## Ag3NbTe4 (P-43m)
r2SCAN+rVV10 results
formation energy: -0.25 eV per atom

## D019 Mn<sub>3</sub>Ga(0001) surface
DFT (r2SCAN) results
work function: 4.32 eV

## La<sub>2</sub>InGe<sub>2</sub>(221) surface (P4/mbm, no. 127)
DFT (r2SCAN) results
surface energy: 0.89 J/m²

## MgHf<sub>2</sub>C (P6<sub>3</sub>/mmc, no. 194)
DFT (r2SCAN) results
magnetic moment: 0.00 μB per atom

## TiWN<sub>2</sub> (P4/mmm, no. 123)
the RPA on the bulk modulus (on r2SCAN's orbitals) results
bulk modulus by the RPA: 333 GPa

## ZnV<sub>3</sub>O<sub>7</sub> (Pnma, no. 62)
r2SCAN+U results
formation energy: -2.29 eV per atom

## Sr2Zn3Sn6 (Cmcm)
DFT (r2SCAN) results
density: 6.30 g/cm³
energy above competing phases: 13 meV/atom
cohesive energy: 2.82 eV/atom
states at Fermi level: 0.24 per eV per atom

## Ti5Si2C3 (R-3m), (01-12) surface
DFT (r2SCAN) results
work function: 4.06 eV

## NbRh<sub>5</sub> (Cmmm, no. 65)
DFT (r2SCAN) results
bulk modulus: 270 GPa

## CuCrRhSe<sub>4</sub> (Imma, no. 74)
DFT (r2SCAN) results
formation energy: -0.59 eV per atom

## NiIrSi (F-43m, no. 216)
DFT (r2SCAN) results
calculated band gap: 0.00 eV

## AgBO2 (Cc)
AFQMC on cohesion (with the RPA's size correction) results
cohesive energy by AFQMC: 5.209 eV per atom
share of the cohesive energy that comes from correlation: 32 %